First-principles data

Compound  Symmetry  System  Functional  Remark  Result  measured
Ge  Cmcm, #63  -  PBEsol  without LO-TO splitting  highest optical phonon frequency at Γ 303 cm-1  Ge (diamond, Fd-3m): highest zone-centre phonon 300.6 cm⁻¹ (Raman)
AlAsSiSe  P3m1, #156  [11-20] axis strained by +2%, remaining dimensions unchanged  TASK  -  calculated E_g 1.74 eV  -
Ga3BP3Sb  Amm2  -  PBEsol  -  bulk modulus 77 GPa  -
Pd3Fe2Mn  P4/mmm, #123  lattice fixed to that of MnFe2Co3  MS1  -  calculated E_g 0.00 eV  -
CaSr2BaSe4  Cmmm, #65  -  r2SCAN  -  longest Sr–X distance (X = first-shell neighbor) 3.146 Å  -
Cu2CaBaP2  P-3m1, #164  -  PET-OMat-S (machine-learned potential)  -  polycrystalline shear modulus in the Voigt-Reuss-Hill approximation 44.16 GPa; Hill-averaged Young's modulus 107.9 GPa; elastic tensor component C11 144.7 GPa; elastic tensor component C12 28.40 GPa; elastic tensor component C13 36.89 GPa; elastic tensor component C33 95.16 GPa  -
RhAgTe4  P2/m  -  HSE06  -  calculated E_g 0.00 eV  -
Sr2GeO4  I4/mmm  -  SevenNet-0 (machine-learned potential)  -  E_f -2.46 eV per atom  -
ordered In0.625Al0.375As  Cm, #8  -  HSE06  -  atomic volume 26.2 Å3/atom  -
NbWMo3  Cmcm  -  PBEsol  doubtful: it relaxed to a cell whose proportions differ from the given one's by over 8%  E_f -0.09 eV per atom  -
Al4PtRu3  Pmmm, #47  -  LDA (VWN)  -  DOS near E_F (about ±0.2 eV) 0.552 states/eV per atom  -
CuAsTe  Pmn2_1, #31  -  r2SCAN  -  DOS near E_F (about ±0.2 eV) 0.401 states/eV per atom; directionally averaged bare plasma frequency 4.092 eV; direction-averaged ρλ 17.72 10⁻¹⁶ Ω m²  -